| crystal | space group | case | theory | remark | result | expt. |
|---|---|---|---|---|---|---|
| β-TaNO | P21/c, monoclinic | pressurized to 10 GPa | DD-PBE0 | - | calculated band gap 2.92 eV | TaNO (P21/c) at ambient pressure: band gap = 2.4 eV (powder, metal-loaded photocatalyst) |
| HfZr3P4 | P3m1, trigonal | - | PET-OMat-S (machine-learned potential) | - | Debye temperature from elastic constants 439.5 K | - |
| Nb4VC4 | I4/m | - | DFT-PBEsol | - | density of states within about 0.2 eV of the Fermi energy 0.424 states/eV per atom | - |
| monoclinic Ga2S3 | Cc | - | DFT-PBEsol | - | effective mass of electrons 0.22 m_e | - |
| CH6F6N3As | R-3m, rhombohedral | constrained to the CH6F6N3P lattice | HISS | - | calculated minimum direct band gap 6.208 eV | - |
| Fe7GaAl4 | P-3m1, trigonal | - | MACE-MPA-0 (machine-learned potential) | - | heat of formation -0.25 eV atom⁻¹ | - |
| alpha-NbPt3 | - | under biaxial strain of -0.5% in the (001) plane | DFT-PBEsol | - | density of states within about 0.2 eV of the Fermi energy 0.603 states/eV per atom; E_strain 1.247 meV/atom; average in-plane stress (tensile positive) -2.448 GPa | - |
| Zn4NiAuGa2 | P4/mmm, tetragonal | - | SevenNet-l3i5 (machine-learned potential) | without LO-TO splitting | highest-frequency Γ mode without LO–TO splitting 221 cm⁻¹ | - |
| CaAg2S2 | P-3m1 | at 10 GPa | DFT-HSE06 | - | lattice constant a 4.047 Å; cell parameter along the c axis 6.520 Å; calculated density 5.744 g/cc; mean nearest-neighbour distance 2.579 Å; minimum distance from Ca to its nearest neighbors 2.749 Å; distance from calcium to the furthest atom in its first coordination sphere 2.749 Å | - |
| In2Al5P3As4 | R3m, rhombohedral | pressurized to 4 GPa | DFT-r2SCAN | - | effective mass of electrons 0.33 m_e | - |
| CoNiCu | I4mm | - | PBEsol+SOC | - | calculated band gap 0.00 eV | - |
| C12H14Cl4N4O2Pt | P-1, triclinic | pressurized to 1.5 GPa | rVV10 | doubtful | m_h* (harmonic average over directions) 4.228 m_e | - |
| LaPdCuLi | R3m, rhombohedral | - | PET-OMat-S (machine-learned potential) | - | Voigt–Reuss–Hill shear modulus 24.22 GPa; Young's modulus E in the Hill approximation 63.70 GPa; stiffness matrix element C11 87.47 GPa; stiffness matrix element C12 35.60 GPa; stiffness matrix element C13 44.00 GPa; stiffness matrix element C33 96.64 GPa | - |
| Ag2ZnSnS4 | I-42m, tetragonal | - | PET-MAD-S 1.6 (machine-learned potential) | - | heat of formation -0.51 eV atom⁻¹ | - |
| Ru2Pt | P-3m1, trigonal | pressurized to 20 GPa | BEEF-vdW | - | magnetization M 0.39 μ_B/atom | - |
| W2TiMoTe8 | P3m1 | - | SCAN+rVV10 | - | density of states within about 0.4 eV of the Fermi energy 0.268 states/eV per atom | - |